Within PBEsol, Si diffusion along the Σ11 (332)[1-10] symmetric tilt grain boundary in bcc W (remark: the same calculation in r2SCAN missed its lab check) is found to have a diffusion barrier of the Si_WV_W pair along [1-10] of 2.33 eV, a diffusion barrier of the Si_WV_W pair along [11-3] of 1.93 eV, an E_m^[1-10] (Si interstitial/interstitialcy) of 3.49 eV and an E_m^[11-3] (Si interstitial/interstitialcy) of 2.12 eV.